Q: What does r2SCAN+rVV10 give for the reaction Ti-O + NH3 → Ti-NH2 + H-O of one molecule with one Ti-O bond in glassy TiO2 (at one typical 1.82 Å bond of the attacked TiO5 unit, leaving O shared by 2 Ti with a bond angle of 146°, product-state values) (remark: a learned potential made the glass; other bonds change too; the attacked bond doesn't fully break)?
A: The Bader atomic charge Q of the attacked titanium centre is 2.30 e, the leaving O Bader charge is -1.27 e, the Bader charge of the molecule-derived N is -1.32 e and the partial charge (Bader) on the transferred H is 0.65 e.